Calculated properties

C2N2NbTa3 (#187) was studied in PBEsol, where its softest optical mode frequency at q = 0 (negative if unstable) equals 89.06 1/cm. TiTaMo2 (Cmcm) was studied in EAM (force field), where its softest optical mode frequency at q = 0 (negative if unstable) equals 92.40 1/cm. Al3IrMg2 (#194) was studied in PBEsol, where its softest optical mode frequency at q = 0 (negative if unstable) equals 84.54 1/cm. Within PBEsol, Ag2S2SeTe (#36) is found to have a softest optical mode frequency at q = 0 (negative if unstable) of 30.33 1/cm. Within PET-OMat-S (machine-learned potential), GaNi2V (#123) is found to have a softest optical mode frequency at q = 0 (negative if unstable) of 139.4 1/cm. Ge3Ti2Zn (#38) was studied in PET-OMat-S (machine-learned potential), where its softest optical mode frequency at q = 0 (negative if unstable) equals 85.40 1/cm. Ga3InSSe3 (#6) was studied in rev-vdW-DF2, where its softest optical mode frequency at q = 0 (negative if unstable) equals 49.16 1/cm. Within PBEsol, Ga3Sr2Zn6 (#189) is found to have a softest optical mode frequency at q = 0 (negative if unstable) of 67.26 1/cm. Within r2SCAN, BiLaO3 (#14) is found to have a softest optical mode frequency at q = 0 (negative if unstable) of 47.98 1/cm. Ni4PdSc5 (#123) was studied in PBEsol, where its softest optical mode frequency at q = 0 (negative if unstable) equals 56.89 1/cm. Within PET-OMat-S (machine-learned potential), Au6Mg2Pd (#12) is found to have a softest optical mode frequency at q = 0 (negative if unstable) of 55.79 1/cm. Hg3Zn2Te5 (I-4m2) was studied in PBEsol, where its softest optical mode frequency at q = 0 (negative if unstable) equals 20.11 1/cm.